Computed values

## (010) AsPVW surface [Pmn21], slab thickness = 5.7 Å
PBEsol results
surface energy: 2.26 J/m²

## (010) Fe2Si4Zr3 surface [C2/m], slab thickness = 7.8 Å
r2SCAN results
surface energy: 1.91 J/m²

## Hf5Te4 [I4/m], (110) surface, 7.5 Å film
r2SCAN results
surface energy: 0.52 J/m²

## (11-20) F6MgSn surface [R-3], slab thickness = 5.3 Å
PET-MAD-S 1.6+D3(BJ) (machine-learned potential) results
remark: doubtful: the cells may differ in a second way, such as a distortion that only some of them made, so their differences needn't come from the stated change
surface energy: 0.76 J/m²

## In2PAs [Cm], (010) surface, 8.5 Å film
r2SCAN results
surface energy: 0.62 J/m²

## (010) Cd3Se2Te surface [Imm2], slab thickness = 13.2 Å
r2SCAN results
surface energy: 0.36 J/m²

## (010) AsCs2Tl surface [Amm2], slab thickness = 5.6 Å
PBEsol results
surface energy: 0.17 J/m²

## (010) GePdY2 surface [Amm2], slab thickness = 3.9 Å
WC results
remark: doubtful: it includes the strain energy of another functional's geometry
surface energy: 1.46 J/m²

## (110) Co5Fe surface [P4/mmm], slab thickness = 5.2 Å
PBEsol results
surface energy: 2.97 J/m²

## (110) MgNiSc2 surface [P4/mmm], slab thickness = 9.0 Å
PET-OMat-S (machine-learned potential) results
surface energy: 1.03 J/m²

## (110) CsHgSe3Y surface [Cmcm], slab thickness = 8.1 Å
PET-OMat-S+D3(BJ) (machine-learned potential) results
surface energy: 0.45 J/m²

## (11-20) CoIn2NiSb2 surface [R3m], slab thickness = 8.7 Å
HSE12 results
remark: doubtful: it includes the strain energy of another functional's geometry
surface energy: 0.87 J/m²

## (100) Au4Pd3Sc2 surface [C2/m], slab thickness = 8.6 Å
PET-OMAD-S (machine-learned potential) results
surface energy: 1.70 J/m²

## (010) Al2Ga3N2P3 surface [Cm], slab thickness = 5.3 Å
HISS results
remark: doubtful: it includes the strain energy of another functional's geometry
surface energy: 1.09 J/m²

## (001) Ag4Zr surface [Immm], slab thickness = 14.5 Å
vdW-DF-cx results
remark: doubtful: it includes the strain energy of another functional's geometry
surface energy: 1.29 J/m²

## (001) Ga2Ni2Sr surface [Fddd], slab thickness = 9.4 Å
r2SCAN results
surface energy: 1.46 J/m²